First-principles data

| Compound | Symmetry | System | Method | Remark | Result |
|---|---|---|---|---|---|
| Lu2GeTe | #166 | - | r2SCAN | - | enthalpy of formation -1.26 eV/atom |
| Ca2InN | #63 | - | r2SCAN | - | square root of the Fermi-surface average of v_F² 4.63 10⁵ m/s; plasma frequency ωp along a 3.89 eV; ωp (E ∥ b) 0.54 eV; ħω_p,c 2.76 eV |
| Mg2Ga2Se2S3 | #164 | - | HISS | - | HISS-predicted energy gap 3.03 eV; calculated HISS minimum direct gap minus fundamental gap 0.00 eV |
| YAlGeO5 | #55 | - | r2SCAN | - | enthalpy of formation -3.00 eV/atom |
| VFe14Al | #65 | (110)-oriented surface | r2SCAN | - | surface energy 2.56 J/m² |
| Ba2Ta15O32 | #148 | - | r2SCAN, from the Fermi surface | - | average Drude plasma frequency 0.59 eV |
| NbTe2 | #187 | gap: HSE06 | Meep, on r2SCAN+rVV10 | - | mask's best-focus shift between two pitches 9.8 nm; dense-line contrast of the mask 94.5 % |
| Y6IrSe5 | #12 | - | r2SCAN+rVV10 | - | net magnetic moment μ 0.00 μB/atom |
| Sr3Ga2P4 | C2/c | - | ensemble Monte Carlo (on r2SCAN's valleys corrected by HSE06) | with couplings borrowed from higher states | peak electron drift velocity at 600 K 0.237 10⁷ cm/s; field strength at which the electron drift velocity rises to 90% of its maximum (T = 600 K) 190 kV/cm; Monte Carlo electron mobility along the field at 600 K 21 cm²/Vs; mean electron energy ⟨E⟩ (F = 100 kV/cm, T = 600 K) 0.144 eV; electron ⟨v⟩ over the first 50 nm travelled at F = 100 kV/cm and T = 600 K 0.16 10⁷ cm/s; electron drift velocity at 100 kV/cm and 600 K 0.16 10⁷ cm/s |
| CrNb(P2O7)2 | #1 | - | r2SCAN+U | - | calculated energy gap 2.28 eV |
| CaHfS3 | #62 | (121)-oriented surface | r2SCAN+rVV10 | - | VBM depth below vacuum 6.44 eV |
| HfCd | P4/nmm | - | r2SCAN+rVV10 | - | volume 20.9 Å^3/atom |
| Ag2Al2TeSe3 | #5 | - | HSE06 | - | enthalpy of formation -0.69 eV/atom |
| Li4Sr3Ge2N6 | #12 | - | r2SCANh | - | enthalpy of formation -0.73 eV/atom |
| Sr2N | R-3m | - | r2SCAN+rVV10, from the Fermi surface | - | average Drude plasma frequency 2.62 eV |
| löllingite-type RuAs2 | - | - | r2SCAN | - | net magnetic moment μ 0.00 μB/atom |